First-principles data

Task: estimate the r2SCAN+rVV10 result for CsBeScSe$_{3}$ (space group #63).
Answer: m$_{h}$* (∥ a) 0.21 mₑ, c-axis hole effective mass 1.5 mₑ and effective hole mass parallel to b 7.6 mₑ